First-principles data

When the reaction Al(acac)(CH3)* → Al(acac)* + CH3* on Al/Cu-terminated θ-CuAl2(101) (acac: acetylacetonate) is calculated with rev-vdW-DF2, the d$_{TS}$(Al-C), breaking bond is 2.61 Å, the ν$_{imag}$ of the transition state (magnitude, slab frozen) is 100 1/cm, the net atomic Bader charges summed over the adsorbate in the transition state is -1.01 e and the zero-point energy contribution to the forward activation barrier is -0.04 eV. We ran r²SCAN on the Sb interstitial in C-type Y$_{2}$O$_{3}$ (lowest-energy state along the hop path) (remark: a rival form or path lies close; not checked against measurements) and found that its relaxation volume in charge state -1 with the Fermi level at the valence band maximum is 28.6 Å³ and its relaxation volume in charge state -1 with the Fermi level at the conduction band minimum is 24.2 Å³. When a complex of a N-on-B antisite and a B-site vacancy in hexagonal BN (at the measured lattice, charge -2, spin 1/2, about C1 symmetry, nucleus: B with 3 N at 1.43 to 1.47 Å, 2.46 Å from the atom with the most spin) is calculated with r2SCAN on HSE06 geometries (remark: in a test radical the isotropic part was over 25% off the all-electron value), the ¹¹B isotropic HFCC is -2.15 MHz and the b(¹¹B) (A∥ = a + 2b) is 0.59 MHz. We ran HSE06 on a complex of a Ti substitutional on Ga and a Zn substitutional on Ga in monoclinic Ga$_{2}$O$_{3}$ (lowest formation energy configuration for each q) (remark: the supercell may bias an open shell's anisotropy; its two charges lie on unlike sites or axes; not checked against measurements) and found that its ε(0/-1) − E$_{VBM}$ at ΔV/V = -1.5% (hydrostatic) is 4.093 eV, its ε(0/-1) − E$_{VBM}$ at ΔV/V = +1.5% (hydrostatic) is 4.034 eV, its (0/-1) charge transition level above the VBM at -2% biaxial strain in the (001) plane is 4.111 eV, its (0/-1) charge transition level above the VBM at -1% strain under uniaxial stress along [100] is 4.066 eV and its (0/-1) charge transition level above the VBM at +1% strain under uniaxial stress along [100] is 4.058 eV.